Within HSE06 hybrid DFT, the (10-10) surface plane of Mn3Sn (P6_3/mmc) (13.9 Å thick film) is found to have an electronic density of states near the Fermi level (within about 0.2 eV) of 0.468 states/eV per atom, a spin polarization ratio near the Fermi energy of -37.18 % and a largest local spin magnetic moment μ_spin of 3.852 Bohr magnetons.
A two-dimensional structure of Hf2ZrV2Se10 (C2/m) (2L) was studied in BEEF-vdW, where its electronic density of states near the Fermi level (within about 0.2 eV) equals 0.471 states/eV per atom and its largest local spin magnetic moment μ_spin equals 1.297 Bohr magnetons.
Within r2SCAN meta-GGA, the (10-10) surface plane of YAuIn (P-62m) (13.2 Å thick film) is found to have an electronic density of states near the Fermi level (within about 0.2 eV) of 0.610 states/eV per atom.
Within LDA (VWN), the (100) surface plane of LaIrAl3 (I4mm) (8.6 Å thick film) (remark: doubtful) is found to have an electronic density of states near the Fermi level (within about 0.2 eV) of 0.642 states/eV per atom.
Within vdW-DF-cx+SOC, a film, in (001) orientation, of Fe3Co4 (thickness ≈ 10 Å, indexed as {100} in the underlying cubic cell) is found to have an electronic density of states near the Fermi level (within about 0.2 eV) of 0.546 states/eV per atom, a largest local spin magnetic moment μ_spin of 2.645 Bohr magnetons and a maximum magnitude of the site-projected orbital moment of 0.074 Bohr magnetons.
The (100) surface plane of Sc2SnO2 (I4/mmm) (5.3 Å thick film) was studied in HSE06 hybrid DFT, where its electronic density of states near the Fermi level (within about 0.2 eV) equals 0.350 states/eV per atom.
Within DFT (PBEsol), the (110) surface plane of B2 ScAu (4.7 Å thick film) is found to have an electronic density of states near the Fermi level (within about 0.2 eV) of 0.982 states/eV per atom.
A film, in (10-10) orientation, of SrPt2CuSi2 (thickness: approx. 11 Å, indexing: ordered cell, substitution: Co for outermost Pt) was studied in r2SCAN meta-GGA, where its electronic density of states near the Fermi level (within about 0.2 eV) equals 0.409 states/eV per atom and its largest local spin magnetic moment μ_spin equals 1.484 Bohr magnetons.
The (100) surface plane of TaFe2Pt (I-4m2) (7.4 Å thick film) was studied in HSEsol, where its electronic density of states near the Fermi level (within about 0.2 eV) equals 0.436 states/eV per atom, its spin polarization ratio near the Fermi energy equals 3.51 % and its largest local spin magnetic moment μ_spin equals 3.315 Bohr magnetons.
Within DFT (PBEsol), the (010) surface plane of CrIr5 (Cmmm) (11.4 Å thick film) is found to have an electronic density of states near the Fermi level (within about 0.2 eV) of 1.038 states/eV per atom, a spin polarization ratio near the Fermi energy of 15.72 % and a largest local spin magnetic moment μ_spin of 0.966 Bohr magnetons.
CaMgAu2 (R-3m) was studied in PBEsol+D3(BJ), where its electronic density of states near the Fermi level (within about 0.2 eV) equals 0.458 states/eV per atom and its mean Fermi velocity ⟨vF⟩ equals 7.553 10⁵ m/s.
Within HSE06 hybrid DFT, the (100) surface plane of ScRh2Si (I4/mmm) (6.2 Å thick film) is found to have an electronic density of states near the Fermi level (within about 0.2 eV) of 0.609 states/eV per atom.
Within DFT (PBEsol), the (100) surface plane of Ba2ScO4 (I4/mmm) (4.1 Å thick film) is found to have an electronic density of states near the Fermi level (within about 0.2 eV) of 1.061 states/eV per atom.
Within r2SCAN meta-GGA, the (100) surface of LaPdAuGe2 (P4/nmm) (6.6 Å film) is found to have an electronic density of states near the Fermi level (within about 0.2 eV) of 0.637 states/eV per atom.
Within r2SCAN meta-GGA, the (11-20) surface plane of Au2AgCuIn (R3m) (5.9 Å thick film) (remark: doubtful) is found to have an electronic density of states near the Fermi level (within about 0.2 eV) of 0.266 states/eV per atom.
The (110) surface plane of SrCu3Ge2 (C2/m) (3.9 Å thick film) was studied in WC, where its electronic density of states near the Fermi level (within about 0.2 eV) equals 0.605 states/eV per atom.